Computed values

With r²SCAN+rVV10, we obtain for a SiSeS(2 0 -1) slab (C2/m) a surface energy of 0.13 J/m².

With r2SCAN, we obtain for a SrAl$_2$As$_2$O$_7$(11-20) slab (R-3c) a surface energy of 0.95 J/m².

With r²SCAN+rVV10, we obtain for a LiSi$_2$N$_3$(0 1 0) slab (Cmc2$_1$) a surface energy of 2.32 J/m².

With r²SCAN+rVV10, we obtain for an AcGaN(10-11) slab (R-3m) a surface energy of 1.22 J/m².

Calculations on an Y$_4$PtIn(3 1 1) slab (F-43m) with r2SCAN yield a surface energy of 1.20 J/m².

Calculations on the (010) surface of BiScO4 (Cmmm) with r2SCAN yield a surface energy of 0.71 J/m².

With r2SCAN, we obtain for a Ni$_3$Sn$_7$(3 1 0) slab (Im-3m) (without spin polarization) a surface energy of 0.33 J/m².

With r2SCAN, we obtain for a Zr$_2$Si(3 3 2) slab (I4/mcm) a surface energy of 2.14 J/m².